Q: What does MACE-MPA-0 (machine-learned potential) give for Ti4Ta4SiGe3 (Amm2)?
A: The lowest optical phonon at the zone centre (negative if imaginary) is -51.20 cm⁻¹.